formula; system; method; Seebeck coefficient with 10¹⁹ electrons per cm³ at 900 K from the bands alone [μV/K]; conductivity mass with 10¹⁹ electrons per cm³ at 900 K [mₑ]; complexity factor with 10¹⁹ electrons per cm³ at 900 K; peak power factor with electrons at 900 K for 10 fs [μW/(cm K²)]; peak power factor with electrons at 900 K for 10 fs along the best axis [μW/(cm K²)]; ratio of the best axis's peak power factor with electrons at 900 K to the worst axis's at that doping
1T-SnSe2; temperature: 900, bands: hse06, doping: 19; Boltzmann transport at a constant relaxation time (r²SCAN's bands fitted to HSE06's, with spin-orbit coupling); -445; 0.33; 5.9; 69.8; 86.4; 2.4